clean Si(100)-p(2×2) buckled-dimer surface after addition of 6.8 F atoms per nm², recoil ejection of F from the surface, PKA: outermost F with 1 F–Si bond to the surface, E_PKA = 6.918 eV, direction: outward normal, cell: 1.18 nm², temperature: 0 K, one trajectory
functional: r2SCAN molecular dynamics
outward z-displacement of F at time 6.73 fs: 0.53 Å
outward z-displacement of F at time 14.88 fs: 1.06 Å
outward z-displacement of F at time 25.39 fs: 1.58 Å
outward z-displacement of F at time 36.53 fs: 2.01 Å
outward z-displacement of F at time 53.01 fs: 2.52 Å

initially bare TiN(100), then modified (added F: 8.4 per nm²), recoil ejection of F from the surface, kick along the outward normal to the F atom, which has 1 F-Ti bond to the surface and is outermost, 0.71 nm² cell at 0 K, one trajectory after a recoil of 6.553 eV
functional: r2SCAN molecular dynamics
outward z-displacement of F at time 6.92 fs: 0.53 Å
outward z-displacement of F at time 15.3 fs: 1.06 Å
outward z-displacement of F at time 24.01 fs: 1.50 Å
outward z-displacement of F at time 36.91 fs: 2.03 Å
outward z-displacement of F at time 52.22 fs: 2.57 Å